compound; system; theory; remark; segregation energy referenced to the identical defect in bulk NiAl (negative values favor segregation) [eV]
diffusion of the pair of substitutional P and a vacancy on Ni sites along the coincidence interface of NiAl(110) with Si-terminated 3C-SiC(111); matched at 10:14 surface cells, rotated by 10.9°, SiC strained by 1.4% and -0.6%; r²SCAN; "this method missed its lab check; an idealized interface"; -1.84
diffusion of the pair of substitutional Mo and a vacancy on Ni sites along the Σ3 (112)[1-10] symmetric tilt grain boundary in CsCl-type NiAl; -; RPBE; not checked against measurements; -0.31
diffusion of the pair of substitutional S and a vacancy on Ni sites along the coincidence interface of NiAl(110) with N-terminated wurtzite AlN(000-1); matched at 8:11 surface cells, rotated by 12.4°, AlN strained by 3.7% and -2.7%; PBEsol; "the same calculation in r2SCAN missed its lab check; an idealized interface"; -3.32
diffusion of the Ni self-interstitial along the coincidence interface of NiAl(110) with O-terminated α-quartz SiO2(0001); matched at 15:8 surface cells, rotated by 30°, SiO2 strained by 2.9% and 0.8%; PBEsol; "the same calculation in r2SCAN missed its lab check; an idealized interface; metastable, as the host can rebuild around the defect"; -3.58